Simulation summary

1. orthorhombic H2Se (Pbcm, no. 57): r2SCAN+rVV10 shifted to the HSE06 gap onset of direct absorption at 1 per μm 4.75 eV, calculated onset above band gap 0.06 eV, onset of direct absorption at 10 per μm 4.99 eV, direct absorption at 589 nm 0.00 per μm, efficiency of an ideal solar cell 0.5 μm thick by direct absorption 0.0 %
2. monoclinic CaCoP2O7 (P21/c, no. 14): r2SCAN+U shifted to the HSE06 gap onset of direct absorption at 1 per μm 5.04 eV, calculated onset above band gap 0.03 eV, onset of direct absorption at 10 per μm 6.87 eV, direct absorption at 589 nm 0.00 per μm, efficiency of an ideal solar cell 0.5 μm thick by direct absorption 0.0 %
3. monoclinic C5H4ClNO2 (P21/c, no. 14): r2SCAN+rVV10 shifted to the HSE06 gap onset of direct absorption at 1 per μm 3.62 eV, calculated onset above band gap 0.59 eV, onset of direct absorption at 10 per μm 3.71 eV, direct absorption at 589 nm 0.00 per μm, efficiency of an ideal solar cell 0.5 μm thick by direct absorption 0.7 %
4. orthorhombic NaB3O5 (Pna21, no. 33): r2SCAN shifted to the HSE06 gap onset of direct absorption at 1 per μm 8.57 eV, calculated onset above band gap 0.60 eV, onset of direct absorption at 10 per μm 9.06 eV, direct absorption at 589 nm 0.00 per μm, efficiency of an ideal solar cell 0.5 μm thick by direct absorption 0.0 %